DFT results

Task: estimate the r²SCAN+SOC result for the point defect Ta(Zn) in rhombohedral InGaZnO4 [#160] (1 in 4) (remark: doubtful).
Answer: substitutional energy 1.34 eV

Task: estimate the MS-PBEl result for the point defect Mn(Nb) in trigonal Nb2C [#164] (1 in 18) (remark: doubtful: it includes the strain energy of another functional's geometry).
Answer: substitutional energy 1.27 eV

Task: estimate the r²SCAN+SOC result for K substituting for Ba (14-fold site) in Ba3Ga2Al3 [P63/mmc] (1 in 12) (remark: doubtful: it includes the strain energy of another functional's geometry).
Answer: substitutional energy 1.22 eV

Q: What does HSE give for the point defect Be(Sn) in rutile SnO2 (1 in 16)?
A: The substitutional energy is 4.08 eV.